Calculated properties

- MgCd5S6 [R3], Cu_{Cd} (site 3 of 3), substituted fraction x = 1/20: PBEsol+D3(BJ) net μ_spin per cell 1 μB, largest single-site spin moment (m_max) 0.333 μB
- Hg3Te2Cl2 [I2_13], As_{Te}, substituted fraction x = 1/8: PBEsol+SOC net μ_spin per cell 0.994 μB, largest single-site spin moment (m_max) 0.222 μB, largest magnitude of the atomic orbital moment μ_L 0.002 μB
- BaSrSnO4 [Cmcm], Ag substituting for Sr, 1 in 6: PBEsol net μ_spin per cell 1 μB, largest single-site spin moment (m_max) 0.228 μB
- CuSO4 (copper(II) sulfate) [P-42c], N_{O}, substituted fraction x = 1/16: vdW-DF net μ_spin per cell 1.967 μB, largest single-site spin moment (m_max) 0.533 μB